Simulation summary

Calculations on tetragonal Nb2FeZn (space group P4/mmm) with HSE06 yield a theoretical band gap of 0.00 eV.